First-principles data

When MgBeGe2P4 (space group C2) is calculated with GW (G₀W₀@r2SCAN), the median optical transition energy is 5.384 eV.
We ran r²SCAN on ZnIn$_{2}$GeN$_{4}$ (space group Fmm2, no. 42) and found that its median optical transition energy is 6.153 eV.
When AgLiCdSiSeS3 (space group P1) is calculated with GW (G₀W₀@r2SCAN), the median optical transition energy is 7.355 eV.
When Sn$_{3}$O$_{4}$ (space group Pbam, no. 55) is calculated with HSE06, the median optical transition energy is 6.325 eV.
When GaGeS3 (space group P-31m) is calculated with rev-vdW-DF2, the median optical transition energy is 4.583 eV.
We ran GW (G₀W₀@r2SCAN) on SeO2 (space group Pmc21) and found that its median optical transition energy is 9.479 eV.
We ran r²SCAN on Na5AgAs2 (space group C2/m) and found that its median optical transition energy is 3.504 eV.
We ran PBEsol on the point defect P$_\text{Ga}$ in delafossite CuGaO$_{2}$ (14.3% P-doped) and found that its median optical transition energy is 4.428 eV.
When RhPS (space group P2$_{1}$3, no. 198) is calculated with AM05, the median optical transition energy is 3.348 eV.
When β-MgMoO4 (space group C2/m) is calculated with rSCAN, the median optical transition energy is 7.796 eV.
We ran HSE06 on Cs$_{2}$Li$_{2}$TiSe$_{4}$ (space group C222, no. 21) and found that its median optical transition energy is 6.702 eV.